Calculated properties

Compound & Case & Functional & Remark & Result \\
\hline
amorphous gallium zinc oxide with an atomic Ga:Zn ratio of 5:1 & O atom (bonded to 3 Ga and 1 Zn; 2.79 Å from the defect) at an O vacancy holding one H (charge +1; as H on metal; the missing O was bonded to 3 Ga and 1 Zn; nearest metals Ga at 1.7 Å, Ga at 2.1 Å, Ga at 2.3 Å, Zn at 2.8 Å and Ga at 3.5 Å) & HSE06 on r2SCAN geometries & such values missed their lab check; a learned potential made the glass & quadrupole coupling C_Q of ¹⁷O -2.64 MHz \\
amorphous indium zinc oxide with an atomic In:Zn ratio of 1:1 & O atom (bonded to 4 In; 2.40 Å from the defect) at an O vacancy (charge +2; the missing O was bonded to 4 In; nearest metals In at 2.2 Å, In at 2.3 Å, In at 2.4 Å, In at 2.8 Å and Zn at 3.2 Å) & LAK on r2SCAN geometries & such values missed their lab check; a learned potential made the glass & quadrupole coupling C_Q of ¹⁷O 0.73 MHz \\
amorphous In-Ga oxide (In:Ga = 1:1) & O atom (bonded to 2 In and 1 Ga; 2.60 Å from the defect) at interstitial H (charge -1; as a hydroxyl; nearest metals Ga at 2.3 Å, Ga at 2.6 Å, In at 2.6 Å, Ga at 2.7 Å and In at 2.7 Å) & r2SCAN & such values missed their lab check; a learned potential made the glass; metals trap two of the electrons, and in HSE06 such forms are almost never as stable as charge +1; includes a lasting rearrangement of the glass & quadrupole coupling C_Q of ¹⁷O 3.65 MHz; field-gradient asymmetry η 0.45 \\
a-Ga₂O₃ & O atom (bonded to 3 Ga; 3.81 Å from the defect) at interstitial H (charge +1; as a hydroxyl; nearest metals Ga at 2.4 Å, Ga at 2.4 Å, Ga at 2.5 Å, Ga at 2.5 Å and Ga at 2.6 Å) & HSE06 on r2SCAN geometries & such values missed their lab check; a learned potential made the glass & quadrupole coupling C_Q of ¹⁷O 6.03 MHz \\
amorphous InGaZnO_x (In/Ga/Zn molar ratio 1/3/2) & O atom (bonded to 2 Ga and 1 Zn; 3.42 Å from the defect) at an O vacancy with one H 2.2 Å away (charge -1; as H on metal; the missing O was bonded to 3 Ga; the metals nearest to the vacant site are Ga at 1.6 Å, Ga at 1.6 Å, Ga at 2.5 Å, Ga at 3.2 Å and Ga at 3.3 Å) & HSE06 on r2SCAN geometries & such values missed their lab check; a learned potential made the glass; metals trap two of the electrons, and in HSE06 such forms are almost never as stable as charge +1 & quadrupole coupling C_Q of ¹⁷O 4.00 MHz \\
amorphous In-Ga oxide (In:Ga = 3:1) & O atom (bonded to 3 In and 1 Ga; 2.59 Å from the defect) at interstitial H (charge +1; as a hydroxyl; nearest metals Ga at 2.4 Å, In at 2.6 Å, In at 2.7 Å, In at 2.8 Å and In at 3.1 Å) & HSE06 on r2SCAN geometries & such values missed their lab check; a learned potential made the glass & quadrupole coupling C_Q of ¹⁷O 2.40 MHz \\
amorphous indium zinc oxide with an atomic In:Zn ratio of 1:2 & O atom (bonded to 1 In and 3 Zn; 3.41 Å from the defect) at interstitial H (charge -1; as H on metal; nearest metals Zn at 1.6 Å, Zn at 1.7 Å, In at 2.8 Å, Zn at 2.8 Å and Zn at 3.3 Å) & LAK on r2SCAN geometries & such values missed their lab check; a learned potential made the glass; usually not the lowest form at this charge & quadrupole coupling C_Q of ¹⁷O 1.01 MHz \\
amorphous In-Ga-Zn oxide (In:Ga:Zn = 3:2:1) & O atom (bonded to 1 In, 1 Ga and 2 Zn; to 1 Ga and 2 Zn without the defect; 2.47 Å from the defect) at an O vacancy holding two H (charge 0; as two H on metals; the missing O was bonded to 2 In, 1 Ga and 1 Zn; nearest metals Zn at 1.7 Å, Ga at 2.0 Å, In at 2.8 Å, In at 2.8 Å and In at 3.2 Å) & r2SCAN & such values missed their lab check; a learned potential made the glass; includes a lasting rearrangement of the glass & quadrupole coupling C_Q of ¹⁷O -2.57 MHz; field-gradient asymmetry η 0.51 \\
amorphous indium gallium oxide with an atomic In:Ga ratio of 1:2 & O atom (bonded to 3 Ga at 1.85 to 1.93 Å), no defects, quench #5 & HSE06 on r2SCAN geometries & such values missed their lab check; a learned potential made the glass & quadrupole coupling C_Q of ¹⁷O 4.36 MHz \\
amorphous In-Ga oxide (In:Ga = 2:1) & O atom (bonded to 2 In and 2 Ga; to 1 In and 2 Ga without the defect; 3.45 Å from the defect) at interstitial H (charge +1; as a hydroxyl; nearest metals In at 2.6 Å, In at 2.8 Å, In at 2.8 Å, Ga at 3.3 Å and In at 3.6 Å) & r2SCAN & such values missed their lab check; a learned potential made the glass & quadrupole coupling C_Q of ¹⁷O 3.24 MHz; field-gradient asymmetry η 0.53 \\
amorphous InGaZnO_x (In/Ga/Zn molar ratio 3/1/1) & O atom (bonded to 1 In, 1 Ga and 1 Zn; 3.82 Å from the defect) at interstitial H (charge +1; as a hydroxyl; nearest metals In at 2.3 Å, In at 2.6 Å, In at 2.7 Å, In at 2.9 Å and In at 3.3 Å) & LAK on r2SCAN geometries & such values missed their lab check; a learned potential made the glass; includes a lasting rearrangement of the glass & quadrupole coupling C_Q of ¹⁷O 5.22 MHz \\
amorphous Ga-Zn oxide (Ga:Zn = 1:5) & O atom (neighbours Ga at 1.89 Å (which has 4 O), Zn at 1.94 Å (4 O), Zn at 2.05 Å (4 O), Zn at 2.16 Å (4 O); 2.61 Å from the defect) at interstitial H (charge -1; as H on metal; nearest metals Zn at 1.7 Å, Zn at 2.0 Å, Zn at 2.4 Å, Zn at 2.5 Å and Zn at 2.9 Å) & HSE06 on r2SCAN geometries & such values missed their lab check; a learned potential made the glass; usually not the lowest form at this charge & quadrupole coupling C_Q of ¹⁷O -3.89 MHz; field-gradient asymmetry η 0.79 \\